Calculated properties

ErMn6Sn6 (P6/mmm) by DFT-r2SCAN -> bulk modulus 65 GPa
Ba2Au3Ge (Pmm2) by DFT-r2SCAN -> bulk modulus 51 GPa